[PBEsol] NaLaSe2 [R-3m], neutral La vacancy, 52-atom cell: total spin moment per cell = 3 Bohr magnetons, maximum local spin moment = 0.296 Bohr magnetons
[OFR2] RbErO2 (rubidium erbium oxide) [R-3m, No. 166], Zr-on-Er substitution, 1 in 7: total spin moment per cell = 17 Bohr magnetons, maximum local spin moment = 2.738 Bohr magnetons
[r²SCAN] chalcopyrite CdGeP2, Zr-on-Cd substitution, 1 in 16: total spin moment per cell = 2 Bohr magnetons, maximum local spin moment = 0.728 Bohr magnetons
[MS0] La2O3 [R-3c], N substituting for O, 1 in 18: total spin moment per cell = 1 Bohr magnetons, maximum local spin moment = 0.529 Bohr magnetons
[PBEsol] ordered In0.5Ga0.5MnO3 [R3, No. 146], neutral In-on-Mn antisite (site 1 of 2), 40-atom cell: total spin moment per cell = 28 Bohr magnetons, maximum local spin moment = 3.768 Bohr magnetons
[r²SCAN] Ti2WCo intermetallic [P4/mmm, No. 123], neutral Ti vacancy, 32-atom cell (remark: doubtful): total spin moment per cell = 3.128 Bohr magnetons
[PBEsol+U] BaVSnF6 (barium vanadium tin fluoride) [P1, No. 1], neutral native Sn interstitial, 27-atom cell: total spin moment per cell = 9.001 Bohr magnetons, maximum local spin moment = 2.596 Bohr magnetons
[AM05] ordered InP0.4As0.2Sb0.4 [F222, No. 22], Fe-on-In substitution (next to 4 Sb), 1 in 15 (remark: doubtful: the moment doesn't fit the electron count, so bands are partly filled on this k-mesh): total spin moment per cell = 3.736 Bohr magnetons, maximum local spin moment = 2.926 Bohr magnetons
[PBEsol] Hf2TaPt9 intermetallic [P4/mmm, No. 123], Ti-on-Hf substitution, 1 in 4 (remark: doubtful): total spin moment per cell = 0.545 Bohr magnetons
[r²SCAN-L] galena (PbS) [Fm-3m], Ta substituting for Pb, 1 in 16 (remark: doubtful: the moment doesn't fit the electron count, so bands are partly filled on this k-mesh): total spin moment per cell = 1.266 Bohr magnetons, maximum local spin moment = 0.844 Bohr magnetons
[PBEsol+U] VH4O2Cl2 [C2/m, No. 12], neutral native Cl interstitial, 45-atom cell (remark: not the ground state): total spin moment per cell = 14 Bohr magnetons, maximum local spin moment = 2.699 Bohr magnetons
[r²SCAN] NaLi2LaBi2 intermetallic [C2/m, No. 12], Ca-on-Na substitution, 1 in 4 (remark: doubtful): total spin moment per cell = 0.332 Bohr magnetons, maximum local spin moment = 0.044 Bohr magnetons
[r²SCAN] L12 CrPt3, Ag-on-Cr substitution, 1 in 8 (remark: doubtful): total spin moment per cell = 20.39 Bohr magnetons
[OFR2] MgSc2HfO6 [R3], neutral Sc vacancy (site 1 of 2), 40-atom cell: total spin moment per cell = 2.999 Bohr magnetons, maximum local spin moment = 0.566 Bohr magnetons
[PBEsol] NaGaBr4 (sodium gallium bromide) [Pnma, No. 62], neutral Na vacancy, 24-atom cell (remark: doubtful: the moment doesn't fit the electron count, so bands are partly filled on this k-mesh): total spin moment per cell = 0.811 Bohr magnetons, maximum local spin moment = 0.096 Bohr magnetons
[r²SCAN] Ba4P2S [I41/amd, No. 141], neutral Ba vacancy, 28-atom cell: total spin moment per cell = 2 Bohr magnetons